Crystal & Space group & System & Functional & Elastic strain energy [meV atom⁻¹] & Mean biaxial stress (tension positive) [GPa] \\
\hline
Ga3InAs2Sb2 & Cmm2 & +2% biaxial (001) strain at constant perpendicular cell length & GGA-PBE & 6.878 & 1.945 \\